Simulation summary

formula, case, theory, remark, solution energy (taking up rock-salt MgO and giving off β-Ga2O3) [eV per Mg]
free-standing β-Ga₂O₃ (100) slab (C2/m phase) with 6 cation layers, "indexed on a 12.2 × 3.0 × 5.8 Å cell, 2×1 cell, bare, doped with 2 Mg for Ga and 1 O vacancy per 35 Å² cell, dopants in the middle layers", one-shot HSE06 on r²SCAN+rVV10 orbitals and geometries, not checked against measurements, 0.891